DFT results

crystal	symmetry	system	functional	remark	electron affinity [eV]
BP	P63/mmc, #194	isolated sheet, 2L	LDA	-	5.08
SiSSe	P3m1, #156	isolated sheet, 2L	LDA	doubtful	5.44